DFT results

At the HSE06 level, ZnCdHg2SeS2Te (Pm) (remark: doubtful: it includes the strain energy of another functional's geometry) shows an energy of mixing from Cd2Hg2SeS2Te and Zn2Hg2SeS2Te in the Pm structure of 2.076 meV/atom.